Relaxed structures from a DFT study of these cases:
- an As vacancy with added 2 F near the interface of Al2O3 on cation-terminated In0.5Ga0.5As(001)
- an As vacancy near the interface of Al2O3 on cation-terminated In0.5Ga0.5As(001)

They can include metastable forms and reference structures, such as a clean host or a free molecule. Learned potentials proposed many of the starting structures, and made any amorphous part.

A periodic cell (Al58As47F2Ga28H2In28O98, net moment 1 μB), relaxed in HSE06:
263
Lattice="11.849 0 0 0 11.7451 0 0.4268 0.5867 31.418" pbc="T T T"
In 6.5 5.638 0.027
In 0.489 0.108 0.068
Ga 9.081 3.141 0.085
O 7.858 10.579 0.13
Ga 2.661 3.32 0.246
In 11.419 6.599 0.276
In 6.136 0.051 0.469
Ga 2.909 9.165 0.828
Ga 8.962 9.264 0.844
As 4.383 4.742 1.526
As 7.639 1.815 1.653
As 10.246 4.71 1.658
As 1.671 1.678 1.829
As 1.534 7.48 1.82
As 7.514 7.466 1.751
As 10.545 10.777 1.871
As 4.416 10.623 2.001
In 11.88 3.22 3.126
In 5.92 3.267 3.083
Ga 9.016 0.37 3.216
Ga 3.089 6.094 3.186
Ga 8.874 6.077 3.245
In 5.986 8.964 3.29
In 0.072 9.12 3.314
Ga 2.998 0.346 3.392
As 1.663 4.652 4.625
As 7.619 10.551 4.616
As 4.452 1.803 4.713
As 10.296 1.843 4.715
As 7.503 4.637 4.693
As 4.32 7.598 4.734
As 10.287 7.581 4.67
As 1.665 10.554 4.791
In 6.023 0.252 6.132
Ga 3.017 3.231 6.141
In 11.919 6.135 6.122
Ga 8.941 9.086 6.125
In 11.871 0.315 6.165
Ga 8.902 3.235 6.188
In 5.956 6.14 6.172
Ga 3.006 9.087 6.232
As 7.561 1.741 7.646
As 1.641 1.782 7.611
As 4.36 4.677 7.633
As 10.296 4.7 7.621
As 1.616 7.609 7.647
As 7.556 7.643 7.605
As 4.401 10.572 7.632
As 10.283 10.559 7.61
Ga 3.011 0.314 9.064
Ga 8.936 0.276 9.103
In 5.954 3.215 9.107
In 11.875 3.218 9.101
Ga 2.991 6.133 9.088
Ga 8.923 6.177 9.074
In 5.967 9.088 9.107
In 11.857 9.093 9.097
As 7.548 4.716 10.549
As 4.369 7.581 10.541
As 1.595 10.629 10.504
As 10.299 1.742 10.582
As 4.362 1.753 10.581
As 1.615 4.695 10.568
As 10.287 7.602 10.573
As 7.553 10.564 10.565
Ga 2.957 9.109 11.865
In 6.006 0.326 12.048
Ga 2.949 3.204 12.022
Ga 8.94 3.263 12.012
Ga 8.894 9.065 12.012
In 11.9 0.31 12.1
In 5.953 6.139 12.075
In 11.877 6.134 12.074
As 4.337 10.505 13.331
As 1.565 7.79 13.414
As 7.57 1.853 13.507
As 4.31 4.652 13.529
As 7.566 7.599 13.534
As 10.257 10.522 13.463
As 1.594 1.846 13.589
As 10.313 4.651 13.557
Ga 3.069 6.402 14.728
Ga 2.972 11.93 14.77
Ga 8.944 0.304 14.884
In 5.942 9.161 14.869
Ga 9.006 6.16 15.031
In 11.653 8.97 15.048
In 5.912 3.229 15.058
In 11.871 3.303 15.259
F 1.666 5.864 15.959
As 1.531 10.572 16.235
As 4.621 1.266 16.256
As 7.478 10.699 16.292
As 4.482 7.56 16.379
As 10.346 1.517 16.546
As 7.665 4.532 16.502
As 10.393 7.366 16.693
F 2.808 4.027 17.241
Ga 2.875 9.001 17.502
Ga 8.786 9.04 17.459
In 6.457 6.43 17.751
In 0.417 0.37 18.039
Ga 3.387 2.288 17.953
Ga 8.875 2.792 18.021
In 1.821 5.644 18.08
O 1.579 7.696 18.175
In 6.21 12.03 18.261
O 7.35 8.163 18.383
O 1.694 1.958 18.66
O 7.854 1.473 18.967
O 3.116 9.955 18.988
O 4.547 3.216 19.055
H 9.596 3.704 19.052
O 8.773 10.13 19.107
O 3.443 5.904 19.489
O 4.327 0.744 19.555
O 0.887 4.589 19.653
Al 0.938 8.277 19.677
Al 7.271 9.297 19.749
O 5.865 10.367 19.728
Al 4.725 4.746 19.825
O 6.113 5.835 19.777
O 11.345 9.218 19.817
O 11.68 11.673 19.977
Al 1.25 2.888 20.084
Al 10.18 10.624 20.123
Al 4.11 10.793 20.101
O 11.894 7.028 20.633
Al 4.496 2.2 20.667
Al 8.063 1.451 20.778
O 11.548 2.495 20.806
O 2.302 8.261 20.843
O 6.346 2.168 20.982
Al 3.182 6.787 20.989
O 9.632 0.511 21.114
O 2.697 2.914 21.102
Al 0.524 5.472 21.155
O 7.236 8.212 21.196
Al 6.277 6.697 21.347
O 4.845 4.012 21.438
Al 10.942 8.385 21.439
O 8.623 3.087 21.521
O 9.57 9.624 21.496
Al 11.484 0.81 21.608
O 3.241 10.599 21.747
Al 10.356 3.259 21.924
O 2.188 5.612 21.911
O 4.623 6.907 21.946
Al 6.806 3.661 21.964
O 7.424 11.904 21.961
O 11.007 4.908 22.139
O 4.386 1.118 22.2
Al 2.193 9.238 22.347
O 1.308 0.921 22.372
Al 3.132 4.072 22.448
O 7.009 5.432 22.354
O 9.866 7.396 22.48
Al 8.468 8.583 22.537
O 0.374 9.084 22.497
Al 6.067 1.053 22.659
Al 9.051 11.461 22.809
Al 2.913 12.046 22.832
O 10.928 11.451 23.028
O 11.075 2.342 23.251
O 6.59 2.678 23.407
Al 10.336 6.005 23.432
O 2.901 8.086 23.545
O 1.657 3.752 23.598
O 4.194 4.769 23.709
O 8.576 9.967 23.72
Al 1.097 2.057 23.776
Al 3.833 6.564 23.822
Al 11.885 10.251 23.812
O 7.608 7.695 23.858
O 8.916 1.152 23.956
Al 7.358 5.984 24.036
O 1.873 10.352 24.003
O 9.019 5.172 24.222
O 2.849 1.285 24.349
O 11.782 6.351 24.403
O 6.251 12.187 24.411
Al 7.419 1.748 24.625
Al 1.217 5.109 24.718
O 5.293 6.821 24.748
Al 10.37 1.69 24.905
Al 2.446 8.972 25.017
Al 8.201 8.941 25.131
O 12.145 1.455 25.225
Al 5.096 4.675 25.243
O 6.858 4.806 25.241
O 2.65 5.966 25.231
O 11.076 9.57 25.217
O 6.391 9.551 25.426
O 9.506 7.582 25.557
Al 8.595 4.148 25.715
Al 11.434 7.778 25.677
O 10.293 3.372 25.782
Al 3.736 1.481 25.882
Al 5.429 8.165 25.907
Al 6.128 11.229 25.895
O 4.665 3.049 25.963
O 7.895 2.53 26.068
O 1.287 8.323 26.145
O 3.755 8.781 26.153
O 9.796 0.515 26.294
O 1.075 4.321 26.301
O 4.625 11.839 26.555
O 8.638 9.716 26.703
Al 10.331 10.518 26.69
Al 0.78 1.065 26.839
O 4.561 5.377 26.892
Al 2.653 5.129 27.009
O 11.183 6.59 27.038
O 12.137 11.191 27.05
O 2.433 1.509 27.118
Al 11.465 3.682 27.093
Al 9.418 6.671 27.059
O 6.623 7.476 27.077
O 6.992 12.076 27.232
O 8.767 5.061 27.25
Al 8.508 1.301 27.39
Al 2.632 8.128 27.541
Al 4.88 3.687 27.728
O 11.589 2.085 27.868
O 1.955 6.488 27.955
Al 7.674 8.85 28.038
Al 5.635 6.346 28.112
O 3.131 3.838 28.198
O 10.864 9.47 28.206
O 4.208 7.598 28.336
Al 12.151 6.231 28.439
O 6.107 9.708 28.444
Al 5.446 12.157 28.365
O 4.936 2.129 28.48
O 8.813 2.697 28.533
O 6.295 4.634 28.451
O 8.902 7.478 28.472
O 2.001 9.551 28.643
Al 0.403 10.432 28.605
Al 8.033 4.243 28.716
O 11.791 4.519 28.678
Al 3.105 1.983 28.757
O 9.263 12.089 28.853
O 3.744 11.928 29.141
Al 10.615 1.413 29.235
Al 5.214 8.572 29.406
Al 10.029 8.494 29.457
O 8.484 9.528 29.506
O 6.171 7.106 29.746
O 11.482 7.209 29.674
Al 3.056 10.491 29.734
O 11.794 11.783 29.71
Al 8.086 11.176 29.786
O 6.532 12.047 29.841
O 1.737 2.149 29.908
Al 0.653 3.55 30.022
O 8.313 4.764 30.436
O 10.902 2.697 30.556
O 4.188 9.379 30.555
H 4.129 3.256 30.69
O 1.497 4.662 31.069
O 10.45 8.79 31.188
O 2.153 10.782 31.211

A periodic cell (Al58As47F2Ga28H2In28O98, charge -1), relaxed in HSE06:
263
Lattice="11.849 0 0 0 11.7451 0 0.4268 0.5867 31.418" pbc="T T T"
In 6.503 5.651 0.025
In 0.487 0.129 0.062
Ga 9.085 3.155 0.081
O 7.852 10.591 0.12
Ga 2.654 3.337 0.241
In 11.425 6.616 0.271
In 6.141 0.074 0.461
Ga 2.914 9.195 0.83
Ga 8.963 9.284 0.833
As 4.383 4.767 1.525
As 7.64 1.839 1.653
As 10.25 4.733 1.658
As 1.667 1.703 1.832
As 1.538 7.51 1.82
As 7.516 7.49 1.751
As 10.541 10.803 1.864
As 4.421 10.655 2.003
In 5.927 3.301 3.083
In 11.889 3.257 3.137
Ga 9.022 0.401 3.217
Ga 3.1 6.131 3.186
Ga 8.883 6.109 3.247
In 5.995 8.999 3.294
In 0.079 9.157 3.312
Ga 3.006 0.383 3.397
As 1.674 4.7 4.629
As 7.625 10.591 4.621
As 4.46 1.845 4.716
As 10.299 1.877 4.718
As 7.51 4.673 4.696
As 4.327 7.636 4.739
As 10.296 7.621 4.67
As 1.67 10.592 4.793
In 6.036 0.302 6.142
Ga 3.032 3.284 6.147
In 0.089 6.192 6.132
Ga 8.956 9.131 6.13
In 11.882 0.359 6.175
Ga 8.91 3.275 6.197
In 5.969 6.183 6.18
Ga 3.014 9.131 6.241
As 1.65 1.843 7.605
As 4.374 4.727 7.648
As 10.318 4.745 7.613
As 7.574 7.688 7.604
As 4.406 10.626 7.632
As 10.293 10.606 7.619
As 7.567 1.792 7.664
As 1.621 7.671 7.671
Ga 8.951 0.328 9.121
Ga 3.021 0.384 9.062
In 5.963 3.269 9.143
In 11.894 3.277 9.116
Ga 3.003 6.188 9.108
Ga 8.957 6.226 9.071
In 5.987 9.146 9.099
In 11.871 9.168 9.138
As 7.601 4.765 10.547
As 4.386 7.659 10.533
As 1.587 10.755 10.522
As 4.356 1.802 10.6
As 10.323 1.797 10.593
As 1.631 4.743 10.589
As 10.306 7.646 10.587
As 7.564 10.617 10.57
Ga 2.979 9.231 11.832
Ga 8.981 3.312 12.041
In 6.009 6.216 12.037
Ga 8.911 9.118 12.021
In 6.017 0.38 12.062
Ga 2.942 3.242 12.076
In 11.92 6.207 12.109
In 11.926 0.443 12.19
As 4.33 10.595 13.346
As 4.405 4.691 13.447
As 1.634 7.898 13.357
As 7.598 1.892 13.508
As 7.557 7.685 13.543
As 10.274 10.578 13.462
As 10.349 4.708 13.585
As 1.55 2.007 13.745
Ga 3.163 6.443 14.6
Ga 2.955 12.008 14.814
Ga 8.941 0.327 14.902
In 5.891 9.207 14.905
In 5.936 3.269 15.05
Ga 8.974 6.191 15.01
In 11.715 9.044 15.02
F 1.668 5.747 15.437
In 11.761 3.523 15.535
As 4.59 1.367 16.281
As 4.489 7.529 16.342
As 1.601 10.545 16.284
As 7.426 10.762 16.307
As 7.684 4.553 16.507
As 10.359 1.505 16.555
As 10.377 7.443 16.622
F 2.749 4.269 17.252
Ga 8.746 9.075 17.438
Ga 2.816 8.797 17.54
In 0.824 5.433 17.594
Ga 3.284 2.582 17.807
In 6.412 6.406 17.776
In 0.462 0.359 18.043
Ga 8.875 2.758 18.031
O 1.466 7.522 18.11
In 6.128 12.061 18.316
O 7.358 8.137 18.364
O 1.675 2.022 18.598
O 7.84 1.459 18.968
O 4.521 3.178 19.042
H 9.592 3.696 19.044
O 3.169 9.807 18.971
O 8.778 10.104 19.097
O 3.541 5.934 19.495
O 4.353 0.642 19.6
Al 0.887 8.13 19.631
O 0.836 4.58 19.67
Al 7.281 9.254 19.746
O 5.878 10.303 19.734
Al 4.705 4.73 19.803
O 6.182 5.745 19.789
O 11.349 9.168 19.812
O 11.687 11.636 19.963
Al 1.234 2.909 20.059
Al 10.191 10.579 20.109
Al 4.115 10.69 20.093
Al 4.454 2.147 20.636
O 11.816 6.974 20.651
Al 8.057 1.426 20.777
O 11.544 2.449 20.799
O 2.237 8.193 20.823
Al 3.195 6.752 20.937
O 6.324 2.123 20.972
O 9.628 0.473 21.1
O 2.678 2.883 21.089
Al 0.536 5.444 21.157
O 7.24 8.165 21.19
Al 6.263 6.656 21.336
O 4.842 3.972 21.423
Al 10.931 8.354 21.443
O 8.615 3.057 21.508
O 9.56 9.591 21.486
Al 11.484 0.775 21.587
O 3.224 10.543 21.736
Al 10.354 3.231 21.909
Al 6.759 3.641 21.936
O 2.195 5.599 21.922
O 4.618 6.915 21.963
O 7.42 11.885 21.967
O 4.36 1.089 22.211
O 11.012 4.872 22.154
Al 2.165 9.184 22.31
O 1.297 0.881 22.375
Al 3.136 4.052 22.423
O 6.997 5.404 22.361
O 9.853 7.375 22.502
Al 8.456 8.553 22.536
O 0.354 9.054 22.512
Al 6.048 1.038 22.639
Al 9.045 11.44 22.798
Al 2.898 11.994 22.835
O 10.918 11.43 23.02
O 11.069 2.328 23.253
O 6.58 2.662 23.389
Al 10.342 5.973 23.424
O 2.879 8.069 23.54
O 1.66 3.726 23.594
O 4.192 4.757 23.689
O 8.567 9.944 23.713
Al 1.093 2.034 23.763
Al 3.834 6.554 23.758
Al 11.882 10.238 23.808
O 7.586 7.677 23.868
O 8.913 1.13 23.954
Al 7.372 5.957 24.023
O 1.865 10.346 24
O 9.021 5.157 24.23
O 2.835 1.257 24.351
O 11.779 6.334 24.407
O 6.242 12.179 24.408
Al 7.413 1.739 24.602
Al 1.223 5.087 24.701
O 5.255 6.798 24.76
Al 10.365 1.682 24.893
Al 2.439 8.961 25.003
Al 8.19 8.929 25.127
O 12.137 1.45 25.222
Al 5.075 4.718 25.235
O 6.848 4.808 25.247
O 2.653 5.939 25.23
O 11.071 9.564 25.219
O 6.378 9.546 25.43
O 9.496 7.579 25.56
Al 8.581 4.138 25.716
Al 11.427 7.766 25.665
O 10.278 3.358 25.788
Al 3.728 1.491 25.869
Al 5.414 8.154 25.893
Al 6.12 11.229 25.891
O 4.641 3.072 25.96
O 7.88 2.517 26.056
O 1.281 8.315 26.14
O 3.745 8.782 26.151
O 9.792 0.509 26.295
O 1.062 4.316 26.297
O 4.624 11.854 26.559
O 8.629 9.711 26.701
Al 10.326 10.512 26.681
Al 0.776 1.066 26.832
O 4.552 5.39 26.91
Al 2.641 5.13 26.995
O 11.173 6.591 27.039
O 2.427 1.513 27.116
Al 11.456 3.679 27.086
Al 9.409 6.668 27.057
O 6.605 7.482 27.083
O 12.132 11.192 27.051
O 6.988 12.068 27.237
O 8.758 5.058 27.25
Al 8.501 1.299 27.379
Al 2.623 8.13 27.535
Al 4.869 3.698 27.719
O 11.589 2.086 27.871
O 1.948 6.489 27.953
Al 7.665 8.85 28.035
Al 5.62 6.353 28.118
O 3.117 3.843 28.197
O 10.857 9.474 28.207
O 4.194 7.612 28.349
Al 12.144 6.233 28.434
Al 5.437 12.171 28.356
O 4.931 2.143 28.48
O 8.802 2.697 28.529
O 6.287 4.641 28.459
O 8.894 7.477 28.472
O 6.109 9.717 28.46
O 1.991 9.556 28.648
Al 0.394 10.438 28.605
Al 3.099 1.993 28.748
Al 8.024 4.245 28.714
O 11.78 4.521 28.674
O 9.254 12.092 28.853
O 3.737 11.938 29.138
Al 10.605 1.416 29.23
Al 5.206 8.582 29.411
Al 10.023 8.496 29.452
O 8.479 9.528 29.507
O 11.476 7.209 29.673
Al 3.048 10.501 29.731
O 11.787 11.789 29.713
O 6.16 7.115 29.753
Al 8.069 11.177 29.772
O 6.522 12.061 29.839
O 1.738 2.159 29.914
Al 0.65 3.558 30.012
O 8.313 4.773 30.435
O 10.898 2.705 30.554
O 4.184 9.397 30.56
H 4.129 3.281 30.69
O 1.488 4.674 31.063
O 10.452 8.803 31.183
O 2.154 10.805 31.213

A periodic cell (Al58As47F2Ga28H2In28O98, charge -1), relaxed in HSE06:
263
Lattice="11.849 0 0 0 11.7451 0 0.4268 0.5867 31.418" pbc="T T T"
In 6.492 5.658 0.02
In 0.484 0.135 0.064
Ga 9.077 3.161 0.074
O 7.855 10.607 0.115
Ga 2.647 3.334 0.236
In 11.419 6.633 0.263
In 6.143 0.086 0.466
Ga 2.914 9.197 0.832
Ga 8.961 9.297 0.828
As 4.394 4.753 1.532
As 7.656 1.839 1.663
As 10.264 4.732 1.652
As 7.532 7.488 1.749
As 1.686 1.696 1.837
As 1.547 7.501 1.821
As 10.554 10.797 1.868
As 4.436 10.646 2.005
In 0.062 3.258 3.132
In 5.95 3.301 3.095
Ga 9.045 0.397 3.224
Ga 3.12 6.121 3.19
Ga 8.906 6.106 3.244
In 6.02 8.996 3.294
In 0.099 9.153 3.316
Ga 3.032 0.375 3.401
As 1.708 4.678 4.64
As 7.66 10.575 4.63
As 4.495 1.825 4.726
As 10.339 1.866 4.721
As 7.551 4.663 4.705
As 4.363 7.621 4.741
As 10.328 7.606 4.679
As 1.705 10.577 4.8
In 0.134 6.179 6.136
Ga 8.994 9.113 6.143
In 6.08 0.286 6.154
In 11.925 0.349 6.181
Ga 3.071 3.256 6.163
Ga 8.958 3.262 6.203
In 6.015 6.177 6.184
Ga 3.058 9.114 6.245
As 1.704 1.801 7.635
As 4.431 4.705 7.646
As 10.381 4.718 7.624
As 7.623 7.667 7.628
As 4.464 10.594 7.646
As 10.347 10.585 7.627
As 7.628 1.767 7.672
As 1.681 7.644 7.679
Ga 3.086 0.332 9.094
Ga 9.018 0.305 9.133
In 6.028 3.253 9.139
In 11.958 3.253 9.137
Ga 3.073 6.159 9.114
Ga 9.025 6.199 9.078
In 6.037 9.122 9.134
In 11.937 9.149 9.137
As 4.424 1.789 10.6
As 10.4 1.76 10.62
As 1.722 4.708 10.603
As 7.687 4.721 10.551
As 4.454 7.604 10.569
As 10.389 7.617 10.586
As 7.634 10.596 10.588
As 1.679 10.668 10.566
Ga 3.028 9.11 11.924
In 6.109 6.165 12.048
Ga 9.002 9.093 12.015
In 6.093 0.388 12.059
Ga 3.049 3.228 12.11
Ga 9.047 3.268 12.068
In 12.001 6.168 12.099
In 0.202 0.419 12.187
As 4.393 10.587 13.314
As 10.406 10.543 13.438
As 4.533 4.651 13.496
As 1.708 7.74 13.501
As 7.664 7.651 13.529
As 7.63 1.896 13.556
As 10.471 4.658 13.581
As 1.674 1.972 13.776
Ga 9.086 0.346 14.813
Ga 3.343 6.364 14.752
In 5.985 9.219 14.822
Ga 3.049 11.94 14.851
Ga 9.099 6.153 14.974
In 11.812 9.039 15.061
In 6.019 3.315 15.219
In 11.918 3.497 15.543
F 2.312 5.372 15.941
As 7.675 10.648 16.156
As 4.704 1.278 16.336
As 4.635 7.649 16.337
As 1.654 10.557 16.353
As 10.401 1.542 16.525
As 7.875 4.606 16.512
As 10.452 7.411 16.627
Ga 8.825 9.02 17.513
In 0.739 5.532 17.624
Ga 2.876 8.769 17.551
F 4.956 4.832 17.655
In 6.49 6.395 17.765
Ga 8.957 2.805 18.036
O 1.44 7.588 18.09
In 6.478 11.911 18.102
In 0.346 12.077 18.058
Ga 3.391 1.761 18.218
O 7.387 8.181 18.406
O 1.579 1.968 18.598
O 7.888 1.506 18.95
O 3.293 9.71 18.999
O 4.242 3.062 19.139
H 9.719 3.69 19.057
O 8.746 10.188 19.082
Al 4.613 4.745 19.434
O 3.359 5.923 19.464
O 0.764 4.583 19.634
Al 0.842 8.155 19.623
O 3.964 0.676 19.671
O 5.913 10.486 19.687
O 6.084 5.811 19.763
O 11.294 9.187 19.791
Al 7.261 9.312 19.773
Al 1.185 2.916 20.047
O 11.642 11.642 20
Al 10.146 10.613 20.14
Al 4.089 10.718 20.106
O 11.75 6.978 20.603
Al 4.337 2.21 20.735
Al 8 1.459 20.781
O 11.489 2.461 20.783
O 2.171 8.196 20.821
O 6.241 2.109 20.946
Al 3.132 6.74 20.915
O 9.573 0.486 21.116
Al 0.479 5.452 21.133
O 2.551 2.885 21.177
O 7.137 8.214 21.202
O 4.764 4.017 21.343
Al 6.164 6.668 21.306
Al 10.873 8.354 21.423
O 9.487 9.568 21.45
O 8.556 3.078 21.475
Al 11.429 0.81 21.623
O 3.207 10.524 21.752
Al 10.291 3.246 21.884
Al 6.597 3.684 21.886
O 2.114 5.624 21.923
O 4.535 6.948 21.958
O 7.371 11.903 21.971
O 10.962 4.884 22.139
O 4.31 1.079 22.234
O 6.921 5.432 22.341
Al 2.119 9.179 22.304
O 1.243 0.861 22.4
Al 3.083 4.107 22.4
O 9.801 7.381 22.493
Al 8.394 8.561 22.531
O 12.147 9.068 22.492
Al 6.001 1.055 22.635
Al 8.982 11.478 22.819
Al 2.844 11.974 22.853
O 10.848 11.436 23.033
O 11.022 2.324 23.219
O 6.512 2.695 23.355
Al 10.304 5.984 23.417
O 1.618 3.752 23.616
O 2.814 8.079 23.551
O 4.156 4.786 23.668
Al 3.794 6.583 23.744
O 8.523 9.958 23.703
Al 1.075 2.056 23.756
Al 11.833 10.248 23.795
O 7.547 7.688 23.874
O 8.857 1.175 23.954
Al 7.331 5.964 23.996
O 1.818 10.359 23.994
O 8.979 5.168 24.216
O 6.206 0.471 24.411
O 2.795 1.261 24.359
O 11.738 6.349 24.405
Al 7.354 1.799 24.586
Al 1.184 5.107 24.71
O 5.205 6.824 24.759
Al 10.327 1.705 24.88
Al 2.394 8.98 25.008
Al 8.156 8.943 25.124
O 12.099 1.488 25.214
Al 5.027 4.752 25.225
O 6.803 4.829 25.233
O 2.622 5.947 25.239
O 11.037 9.575 25.215
O 6.346 9.571 25.43
O 9.462 7.595 25.559
Al 8.54 4.163 25.709
Al 11.391 7.778 25.664
O 10.239 3.378 25.784
Al 3.7 1.508 25.865
Al 5.379 8.177 25.891
Al 6.098 11.257 25.889
O 4.603 3.096 25.952
O 7.834 2.546 26.052
O 1.244 8.33 26.149
O 3.708 8.807 26.15
O 9.761 0.528 26.282
O 1.022 4.341 26.31
O 4.602 11.877 26.562
O 8.602 9.729 26.696
Al 10.297 10.53 26.672
Al 0.748 1.086 26.815
O 4.522 5.408 26.912
Al 2.61 5.145 26.996
O 11.139 6.601 27.038
O 12.104 11.212 27.039
O 2.4 1.524 27.114
Al 11.417 3.693 27.087
Al 9.375 6.684 27.055
O 6.575 7.504 27.08
O 8.72 5.078 27.246
O 6.966 12.084 27.243
Al 8.475 1.323 27.369
Al 2.596 8.144 27.535
Al 4.841 3.716 27.712
O 11.564 2.098 27.867
O 1.922 6.504 27.959
Al 7.643 8.869 28.033
Al 5.593 6.37 28.114
O 3.088 3.855 28.196
O 10.836 9.487 28.197
O 4.171 7.632 28.346
Al 12.116 6.242 28.427
Al 5.42 12.189 28.359
O 4.907 2.161 28.477
O 8.763 2.715 28.52
O 6.257 4.658 28.46
O 8.868 7.493 28.473
O 6.092 9.735 28.467
O 1.971 9.573 28.648
Al 12.225 10.45 28.589
Al 3.077 2.004 28.742
Al 7.992 4.261 28.71
O 11.749 4.532 28.681
O 9.242 12.11 28.845
O 3.72 11.952 29.142
Al 10.604 1.413 29.23
Al 10.006 8.511 29.446
Al 5.189 8.595 29.408
O 8.465 9.546 29.504
O 11.454 7.22 29.669
Al 3.031 10.514 29.733
O 11.781 11.792 29.711
O 6.137 7.126 29.754
Al 8.058 11.196 29.766
O 6.51 12.082 29.844
O 1.722 2.166 29.917
Al 0.634 3.568 30.009
O 8.298 4.78 30.434
O 10.886 2.706 30.551
O 4.168 9.407 30.558
H 4.128 3.298 30.681
O 1.479 4.672 31.068
O 10.449 8.822 31.175
O 2.15 10.812 31.225
